Computed values

RPBE//r²SCAN+rVV10 run on (001)-(2×1) surface of Ge, clean away from the reaction site, reaction CH3* + H* → CH4(g) (recombinative desorption) at facing atoms of two dimer rows (Ge-CH3 and Ge-H), slab model with a 2.56 nm² lateral cell (remark: r2SCAN+rVV10 missed its lab check on barriers) finished: activation energy = 1.91 eV, ΔE‡_rev (adsorbed products) = 1.95 eV
HSE06 run on an Al vacancy near the interface of pseudomorphic Al0.5Ga0.5N on GaN(0001), 1.6 Å into the Al0.5Ga0.5N from interface 1, the Ga face, (0001), of GaN against Al0.5Ga0.5N, at a site bonded to 4 N, Fermi level at the VBM of GaN, against fcc Al (remark: one site in one model; a hybrid's energy for a metal is a doubtful reference; not checked against measurements) finished: formation energy for a defect charge of 0 = 9.63 eV, formation energy for a defect charge of -1 = 10.99 eV, formation energy for a defect charge of -2 = 12.74 eV, formation energy for a defect charge of -3 = 14.86 eV
r²SCAN run on non-crystalline In–Ga–Zn oxide with [In]:[Ga]:[Zn] = 2:1:1, Zn atom (bonded to 4 O; 3.00 Å from the defect) at an O vacancy with one H 2.2 Å away (charge -1; as H on metal; the missing O was bonded to 1 In and 2 Ga; the metals nearest to the vacant site are Ga at 1.0 Å, Ga at 1.8 Å, In at 2.7 Å, In at 3.0 Å and Zn at 3.4 Å) (remark: such values missed their lab check; a learned potential made the glass; metals trap two of the electrons, and in HSE06 such forms are almost never as stable as charge +1) finished: C_Q (e²qQ/h) of ⁶⁷Zn = -13.6 MHz, EFG asymmetry parameter η = 0.39
LAK on r²SCAN geometries run on amorphous Ga-Zn oxide (Ga:Zn = 1:5), O atom (bonded to 4 Zn; 3.52 Å from the defect) at interstitial H (charge +1; as a hydroxyl; nearest metals Zn at 2.4 Å, Zn at 2.5 Å, Zn at 2.6 Å, Zn at 2.8 Å and Zn at 2.8 Å) (remark: such values missed their lab check; a learned potential made the glass) finished: ¹⁷O QCC (C_Q) = -0.50 MHz
HSE06 run on hexagonal lanthanum oxide (P-3m1), Si_La–V_O, charge +2, spin 1/2, on the O site with 6 La at a mean 2.73 Å, about Cs symmetry, nucleus: Si with 4 O at 1.65 to 1.68 Å, part of the defect, 6.0 Å from the atom with the most spin (remark: the isotropic part lacks core polarization) finished: smallest-magnitude principal value of the ²⁹Si hyperfine tensor = 0.64 MHz, ²⁹Si hyperfine parameter A_2 (principal values ordered by magnitude) = 1.25 MHz, largest-magnitude principal value of the ²⁹Si hyperfine tensor = 1.30 MHz
ωB97X-D3(BJ) run on the gas-phase abstraction Cu(P(CH3)3)(acac) + H → Cu(P(CH2)(CH3)2)(acac) + H2, acac: acetylacetonate finished: S(products) − S(reactants) at 298 K and 1 bar = 12.9 J/(mol K), reaction zero-point energy change ΔE_ZPE = -7.2 kJ/mol
r²SCAN run on interfacial diffusion of Ge along the Ti-terminated Ir(111)–TiN(111) coincidence boundary, 16:13 coincidence cell, rotation angle 13.9°, TiN strained by 0.8% and 0.8% (remark: this method missed its lab check; an idealized interface; metastable, as the host can rebuild around the defect) finished: E(Ge_Ir + V_Ir pair) − E(most stable Ge state there) = 1.03 eV
binary-encounter-Bethe (BEB) theory on G0W0 levels//ωB97X-D3(BJ) run on gaseous CF4, name: carbon tetrafluoride (remark: not checked against measurements) finished: total EI cross section (20 eV) = 0.416 Å², total EI cross section (30 eV) = 2.10 Å², total EI cross section (50 eV) = 4.27 Å², total EI cross section (70 eV) = 5.31 Å², total EI cross section (100 eV) = 5.88 Å², total EI cross section (200 eV) = 5.62 Å²
r²SCAN ΔSCF on r²SCAN+rVV10 geometries run on In2O3(111) (bixbyite, clean surface), Cl atom (bonded to Hf, and to In of the surface) of intact adsorbed HfCl4, adsorption density 0.56 nm⁻² (remark: not checked against measurements; partly dissociated, with a bond stretched by over 18%; at best metastable, as a reacted form is lower) finished: Cl 2p3/2 binding energy shift relative to Cl bonded to Hf in gas-phase HfCl4 = -2.39 eV, Cl 2p3/2 CLS in the initial-state approximation, relative to Cl bonded to Hf in isolated HfCl4 molecules = -0.80 eV, final-state component ΔE_final of the Cl 2p3/2 shift from Cl bonded to Hf in HfCl4 gas = -1.59 eV
r²SCAN run on diamond (carbon), point defect Zn_C, spin-polarized, total moment 3 μB at charge state +1 and 2 μB at charge state 0 (remark: the spin is unsure; such values missed their lab check) finished: lattice relaxation energy in charge state +1, starting from the relaxed structure of charge state 0 = 0.17 eV, Huang–Rhys factor S for relaxation in charge state +1 from the geometry of charge state 0 = 2.7, effective vibrational quantum ħΩ at charge +1 along the generalized coordinate Q between charge states +1 and 0 = 64 meV, lattice relaxation energy in charge state 0, starting from the relaxed structure of charge state +1 = 0.11 eV, Huang–Rhys factor S for relaxation in charge state 0 from the geometry of charge state +1 = 1.7, effective vibrational quantum ħΩ at charge 0 along the generalized coordinate Q between charge states +1 and 0 = 63 meV
HSE06 run on monoclinic hafnium oxide (P2_1/c), In_Hf–Cu_i, charge -1, spin 1/2, about C1 symmetry, nucleus: Cu with 3 O at 1.96 to 2.27 Å, 1 In at 2.58 Å and 3 Hf at 2.58 to 2.76 Å, part of the defect and with the most spin (remark: this charge is never the stable one) finished: spin density integrated over the atom's Voronoi cell = 0.264 electrons, local s-channel spin population (PAW-sphere projection) = 0.076 electrons, site-projected net spin of p character (PAW sphere) = 0.033 electrons, d-projected spin magnetization within the atom's PAW sphere = 0.006 electrons
r²SCAN run on Ga-Zn-O in the amorphous phase (Ga:Zn at. ratio 1:2), O atom (bonded to 1 Ga and 3 Zn; 3.95 Å from the defect) at interstitial H (charge -1; as a hydroxyl; nearest metals Ga at 2.4 Å, Zn at 2.4 Å, Zn at 2.5 Å, Zn at 2.6 Å and Zn at 2.7 Å) (remark: not checked against measurements; a learned potential made the glass; metals trap two of the electrons, and in HSE06 such forms are almost never as stable as charge +1; without the cell's charged background, about 0.2 eV higher per unit of positive charge; with the core hole its sign may differ) finished: ΔE_B(O 1s, initial state) with respect to the pristine-film O average = 0.60 eV, O 1s binding energy shift in the initial-state approximation, relative to the same atom without the defect = 0.21 eV
PW6B95-D3(BJ)//ωB97X-D3(BJ) run on the gas-phase protolysis WOCl4 + CH3CH(CH3)OH → WO(CH3CH(CH3)O)Cl3 + HCl (remark: the same calculation in ωB97M-V missed its lab check on transition metals' reaction enthalpies) finished: ΔH_r(T = 298 K) = -36.7 kJ/mol
RPBE on r²SCAN geometries run on Ta2C (P-3m1), Pd on Ta's site (remark: not checked against measurements) finished: defect formation energy of dissolved Pd, chemical potentials fixed by bulk Pd and bulk Ta = 2.53 eV
RPBE//r²SCAN+rVV10 run on (10-14) surface of MgCl2, reaction Mg* + 2 Cl* + 2 Hdmae(g) → Mg vacancy + Mg(dmae)2(g) + 2 HCl(g) (dmae = 2-dimethylaminoethoxide) at a top Mg atom (originally bonded to 5 Cl), periodic surface cell, 1.56 nm² in area (remark: r2SCAN+rVV10 missed its lab check on which materials etch) finished: overall reaction energy per atom removed = 2.70 eV
binary-encounter-Bethe (BEB) theory on G0W0 levels//ωB97X-D3(BJ) run on gaseous TeCl(OMe), name: chloro(methoxo)tellurium (remark: not checked against measurements) finished: Maxwellian electron-impact ionization rate coefficient at T_e = 2 eV = 6e-16 m³/s, Maxwellian electron-impact ionization rate coefficient at T_e = 3 eV = 3.9e-15 m³/s, Maxwellian electron-impact ionization rate coefficient at T_e = 5 eV = 2.2e-14 m³/s, Maxwellian electron-impact ionization rate coefficient at T_e = 10 eV = 1e-13 m³/s